Simulation summary

Task: estimate the vdW-DF3-opt1 result for C2 Hf4 N3 Nb1 (Cm, no. 8).
Answer: computed energy gap 0.00 eV

Q: What does r2SCAN give for MnSbO4 (P2/c)?
A: The computed energy gap is 0.32 eV.

Task: estimate the MVS result for the (10-10) surface of Ba2MgSn6 (P-3m1) (6.0 Å film).
Answer: computed energy gap 0.00 eV

Q: What does r2SCAN give for Br6 Cs2 Hg1 Sn1(10-10) surface (R-3, no. 148) (9.2-Å-thick slab) (remark: doubtful: the cells may differ in a second way, such as a distortion that only some of them made, so their differences needn't come from the stated change)?
A: The computed energy gap is 2.31 eV.

Task: estimate the HSE06 result for Ag3 Co1 Cu2(110) surface (C2/m, no. 12) (10.3-Å-thick slab).
Answer: computed energy gap 0.00 eV

Q: What does r2SCAN give for a (100) film of Ti7Nb3 (about 13 Å thick (on the ordered crystal's own axes))?
A: The computed energy gap is 0.00 eV.

Q: What does PBEsol give for Al1 Pd3 Sc2 (P-3m1, no. 164)?
A: The computed energy gap is 0.00 eV.

Task: estimate the HSE06 result for A15 Mo(001) surface (5.6-Å-thick slab).
Answer: computed energy gap 0.00 eV
Experimentally, bulk Mo (Im-3m) has a band gap of 0 eV (a metal, no gap).

Q: What does PBEsol give for Hf1 O4 V1 (Pmc21, no. 26)?
A: The computed energy gap is 0.00 eV.

Task: estimate the HSE06 result for Cu1 Rh1 Si2 Zr1(100) surface (I-4m2, no. 119) (7.5-Å-thick slab).
Answer: computed energy gap 0.00 eV

Task: estimate the r2SCAN result for Cr1 Ir5(010) surface (Cmmm, no. 65) (11.4-Å-thick slab).
Answer: computed energy gap 0.00 eV

Q: What does r2SCAN+D3(BJ)-ATM give for Au5 Ta1 (C2/m, no. 12)?
A: The computed energy gap is 0.00 eV.